Calculated properties

We ran RPBE//rev-vdW-DF2 on the reaction Ru(acac)* + H* → Ru* + Hacac* on Ru(0001) (Hacac: acetylacetone (enol), acac: acetylacetonate) (remark: this method puts whole depositions too far uphill) and found that its reaction energy (each species adsorbed separately) is 1.18 eV.
When the lithium interstitial (Liᵢ) in wurtzite zinc oxide (with the pure elements as reservoirs) is calculated with r2SCAN with HSE06 band edges (remark: a lower state may be missing; not checked against measurements), the formation energy with Fermi level in mid gap is -1.68 eV and the most stable charge with Fermi level in mid gap is 1 e.
We ran optB88-vdW//r2SCAN+rVV10 on the reaction [C2H5O]* + HfI4 → I* + [C2H5O]HfI3 at a full inhibitor layer of ethanol (bound by EtOH + OH* → C2H5O* + H2O; 5.9 per nm²), less one molecule per cell, on amorphous HfO2 with 6.7 OH per nm² (1.19 nm² cell) (remark: not checked against measurements; a lower path may exist; from a constrained structure, not a true saddle; one patch of a glass that a learned potential made; the top may be a constrained point on the way into the layer) and found that its transition-state energy (relative to the separated reactants) is -0.23 eV.
When the (011) twin boundary of NiSi with the MnP structure is calculated with LAK + Landauer transport (remark: the same calculation in r2SCAN missed its lab check on pure metals' clean boundaries), the specific resistance is 1.88 fΩ m², the mean electron reflection probability is 51.3 % and the Landauer conductance per area is 0.2724 ×10¹⁵ S/m².
When the gas-phase DEA channel TaF₄(OH) + e⁻ → TaF₄ + OH⁻ is calculated with PBE0-D3(BJ)//ωB97X-D3(BJ) (remark: not checked against measurements), the thermochemical threshold energy at 0 K is 3.31 eV.
When the reaction MoH2(EtCp)2(g) + 28/3 O3(g) → Mo(s) + 14 CO2(g) + 10 H2(g) is calculated with optB88-vdW//rev-vdW-DF2 (remark: this method missed its lab check, putting depositions too far uphill), the electronic reaction energy is -67.24 eV, the reaction free energy with each gas at 1 bar (200 °C) is -76.75 eV, the reaction free energy with each gas at 1 bar (300 °C) is -78.47 eV and the reaction free energy with each gas at 1 bar (400 °C) is -80.20 eV.
When tetragonal (P42/nmc) HfO₂:Pb with Pb at a cation-site fraction of 3.12% and compensating V_O at an O-site fraction of 1.56% (stress-free, one quasi-random Hf31PbO63 cell) is calculated with r2SCAN+rVV10 (remark: not checked against measurements; the tetragonal cell is distorted, and is tetragonal only on average), the mean optical permittivity is 4.80.
We ran PW6B95-D3(BJ)//ωB97X-D3(BJ) on the reactant adduct in the vapor-phase ligand-exchange step MoI₄ + AlH(CH₃)₂ → MoHI₃ + Al(CH₃)₂I (triplet) (remark: not checked against measurements) and found that its enthalpy at 298 K relative to the separated reactants is -30.7 kJ/mol.
We ran r2SCAN+rVV10 on antipolar orthorhombic (Pbca) HfO2 with Fe on 18.8% of the cation sites and compensating vacancies on 4.69% of the O sites (stress-free, one quasi-random Hf26Fe6O61 cell) and found that its volume per cation site is 32.46 Å³ and its net spin moment of the cell (from a start with parallel spins) is 30 μB.
We ran LDA on wurtzite GaN with Li on 12.5% of the cation sites and Hf on 25% of the cation sites (stress-free, one quasi-random Ga30Hf12Li6N48 cell) (remark: not checked against measurements) and found that its lattice constant a is 3.290 Å and its lattice constant c is 5.056 Å.
When the reaction Zr* + F* + C2H6(g) → Zr(C2H5)* + HF(g) at a top Zr atom (originally bonded to already come out onto the surface, 6.4 Å from its site, and has 6 F) on fluorinated m-ZrO₂(1̄11) with 18.0 F/nm² (in a rebuilt form of the surface, 1.33 nm² cell) is calculated with ωB97M-V//r2SCAN+rVV10 (remark: not checked against measurements; includes a rearrangement of the surface; the surface has many rebuilt forms, and lower ones may exist; the surface is metastable, as it has a lower form), the reaction energy of the ligand's uptake is 2.26 eV.
When one added water molecule (whole or as two hydroxyls) in amorphous InGaZnO4 (cooled at 270 K/ps) (at a site beside a void where it rests at charge 0 as two hydroxyls, with O bonded to Ga at 2.04 Å, In at 2.15 Å, In at 2.27 Å, and O bonded to Zn at 2.00 Å, In at 2.22 Å, In at 2.35 Å, Fermi level at the conduction band minimum, against water vapour) is calculated with DD-PBE0 (remark: a learned potential made the glass; not checked against measurements, and a related check on crystals missed; without dispersion; one site in one model), the formation energy (charge 0) is -1.35 eV.
When LuNiSi2 in Cmcm (r2SCAN structure, axes a < c < b) is calculated with PBEsol + Boltzmann transport with a constant mean free path (remark: not checked against measurements), the transverse orbital magnetoresistance Δρ/ρ (averaged over three axes, with field times mean free path at 100 T nm) is 2.1 %, the transverse orbital magnetoresistance Δρ/ρ (averaged over three axes, with field times mean free path at 1000 T nm) is 48 %, the longitudinal orbital magnetoresistance Δρ/ρ (averaged over three axes, with field times mean free path at 100 T nm) is 0.88 % and the longitudinal orbital magnetoresistance Δρ/ρ (averaged over three axes, with field times mean free path at 1000 T nm) is 17 %.
We ran LDA on tetragonal P42/nmc ZrO₂ with Ge and Ti substituting 3.12% and 3.12% of the cations, respectively (stress-free, one quasi-random Zr30GeTiO64 cell) (remark: not checked against measurements; the cell is held, and may deform if free) and found that its mean optical permittivity is 5.60.
When an O atom (bonded to 2 In, 1 Ga and 1 Zn; 3.33 Å from the defect) at interstitial H (charge +1; as a hydroxyl; nearest metals In at 2.5 Å, Zn at 2.5 Å, Zn at 2.5 Å, Ga at 2.7 Å and Ga at 3.0 Å) in amorphous In-Ga-Zn oxide (In:Ga:Zn = 3:1:2) is calculated with LAK on r2SCAN geometries (remark: such values missed their lab check; a learned potential made the glass), the quadrupole coupling C_Q of ¹⁷O is 2.17 MHz.
When m-HfO₂ (space group P21/c) with uncompensated oxygen vacancies at 3.12% of oxygen sites (clamped to the polar phase's (001) plane at -2% biaxial strain, in its own lowest orientation, Hf32O62 cell) is calculated with r2SCAN+rVV10, the mean Bader charge of Hf is 2.63 e and the mean Bader charge of O is -1.36 e.
We ran scalar-relativistic ωB97M-V on an isolated pair of neutral Ar and Sc atoms (lowest electronic state found, head-on collision, by centre-of-mass energy) (remark: not checked against measurements) and found that its distance of closest approach (at 1 eV) is 2.285 Å, its distance of closest approach (at 3 eV) is 1.952 Å, its distance of closest approach (at 10 eV) is 1.621 Å, its distance of closest approach (at 30 eV) is 1.309 Å, its distance of closest approach (at 100 eV) is 0.967 Å and its distance of closest approach (at 300 eV) is 0.721 Å.
When the gas-phase reaction Nb(NEt2)5 → NbH(NEt2)4 + EtN=CHMe is calculated with ωB97M-V//PBE0-D3(BJ) (remark: not checked against measurements), the reaction enthalpy at 298 K is 108.5 kJ/mol, the Gibbs energy of reaction at 298 K and 1 bar is 39 kJ/mol, the Gibbs energy of reaction at 500 K and 1 bar is -8 kJ/mol and the Gibbs energy of reaction at 700 K and 1 bar is -54 kJ/mol.
When the reaction 1/2 Cl2(g) → Cl(surface) on GaAs(110) + 5.9 Cl/nm² (adsorbed on the bare surface) (1.35 nm² cell) is calculated with r2SCAN+rVV10 (remark: this method missed its lab check on metals; a rebuilt layer, which a real surface needn't reach), the mean reaction energy (from zero up to this coverage) is -2.01 eV and the mean reaction energy (from 4.4 per nm² up to this coverage) is -2.26 eV.
When the reaction CCHCH2CCCH2CH2CHO* + O* → CCHCH2CCCH2CH2CO* + OH* on Ir(211) is calculated with harmonic transition-state theory on optB88-vdW//rev-vdW-DF2 (remark: the same calculation in rev-vdW-DF2 missed its lab check on barriers), the log10 of the forward rate constant in s⁻¹ (200 °C, per site at unit coverages) is -4.3, the log10 of the forward rate constant in s⁻¹ (300 °C, per site at unit coverages) is -1.2, the log10 of the forward rate constant in s⁻¹ (400 °C, per site at unit coverages) is 1.0 and the log10 of the backward rate constant in s⁻¹ (300 °C, per site at unit coverages) is -3.9.
We ran ωB97M-V//ωB97X-D3(BJ) on the reaction CrCl₂⁺(g) → CrCl⁺(g) + Cl(g) (remark: not checked against measurements) and found that its dissociation energy at 0 K is 2.19 eV.
We ran PBEsol on the (332) symmetric tilt grain boundary with tilt axis [11̄0] in C11b MoSi₂ (remark: not checked against measurements) and found that its work of separation is 3.40 J/m².
We ran RPBE//rev-vdW-DF2 on Me-amd/CoSi(100) (Co/Si-terminated) (1.17 nm² cell, Me-amd: N,N'-dimethylacetamidinate) (remark: not checked against measurements; a forced packing, past saturation) and found that its mean formation energy per adsorbate (4.3 per nm², against CH4(g), NH3(g) and H2(g)) is 6.25 eV.
We ran r2SCAN on a Ga atom (bonded to 4 O; 3.94 Å from the defect) at interstitial H (charge -1; as H on metal; nearest metals Ga at 1.8 Å, In at 2.0 Å, In at 2.7 Å, In at 3.0 Å and Ga at 3.0 Å) in amorphous multicomponent oxide with In, Ga and Zn cations in a mole ratio of 2:2:1 (remark: such values missed their lab check; a learned potential made the glass; usually not the lowest form at this charge) and found that its quadrupole coupling C_Q of ⁷¹Ga is 12.4 MHz and its field-gradient asymmetry η is 0.69.